{"compound": "Au diffusion along the coincident-site Ir(111)/SiO2(0001) heterointerface (O-terminated α-quartz SiO2)", "system": "matched at 13:4 surface cells, rotated by 13.9°, SiO2 strained by -0.4% and -0.4%", "method": "PBEsol", "remark": "the same calculation in r2SCAN missed its lab check; an idealized interface", "E_m of the Au–vacancy complex on Ir sites, ∥ [-101] [eV]": 3.19, "E_m of the Au–vacancy complex on Ir sites, ∥ [1-21] [eV]": 3.19}